First-principles data

* Mg2CdZn3Te6 (space group P3m1, trigonal): PBEsol K0 43 GPa
* La3Al2 (space group Immm): SG4 (remark: without LO-TO splitting) highest optical phonon frequency at Γ 310 cm⁻¹
* LiSrSb (space group P63/mmc): PBEsol (remark: without LO-TO splitting) highest optical phonon frequency at Γ 372 cm⁻¹
* Al2ZrO5 (space group Cmcm, orthorhombic), (001) plane strained biaxially by +0.5%: evGW0@r²SCAN calculated bandgap 7.41 eV
* SrMg2P2O8 (space group R-3, rhombohedral): PBEsol cell volume per atom 11.2 Å3/atom
* SrAg2PbS4 (space group I-42m, tetragonal): r²SCAN density of states within about 0.2 eV of the Fermi energy 0.559 states/eV per atom, shear modulus (VRH average) 12.91 GPa, isotropic Young's modulus in the Voigt–Reuss–Hill (VRH) scheme 35.63 GPa, Poisson's ratio (Hill) 0.380
* MgCd2ZnSO3 (space group Pm, monoclinic), +1.6% uniaxial deformation along [010]: HSE12s (remark: without LO-TO splitting) highest optical phonon frequency at Γ 540 cm⁻¹
* Ba3In2O6 (space group I4/mmm, tetragonal): HSE06 (remark: doubtful: it includes the strain energy of another functional's geometry) formation enthalpy -2.20 eV/atom